Simulation summary

Ag2VO2(AsO4) (P-1)
functional: r2SCAN shifted to the HSE06 gap
index of refraction at 589 nm along a principal axis tilted 30° from a: 2.14
refractive index n at 32° from [010] (λ = 589 nm): 2.23
refractive index at 589 nm for light polarized nearly perpendicular to the ab plane: 2.37

Ag2Au7Ga2 (Immm)
functional: r2SCAN meta-GGA
interband ε_2 averaged over 800–2500 nm: 58

La2RhN3 (Immm, #71)
functional: r2SCAN meta-GGA
zz component of the La electric-field-gradient tensor in its principal axis system: 3.16 ×10²¹ V/m²
(V_xx − V_yy)/V_zz at the La site: 0.37
La quadrupolar coupling constant C_Q (absolute value): 15.7 MHz
position of the highest-frequency peak in the lanthanum NQR spectrum: 3.33 MHz
zz component of the Rh electric-field-gradient tensor in its principal axis system: -1.16 ×10²¹ V/m²
(V_xx − V_yy)/V_zz at the Rh site: 0.60

SrCa2N (R-3m)
functional: r2SCAN+rVV10
450 nm reflectance: 23 %
550 nm reflectance: 39 %
633 nm reflectance: 46 %
650 nm reflectance: 48 %